DFT results

AlGaAs₂(001) covered by Rh by DFT (r2SCAN) → interfacial energy σ -0.13 J/m2
SiGe(110) covered by Cd by DFT (r2SCAN) → interfacial energy σ 0.73 J/m2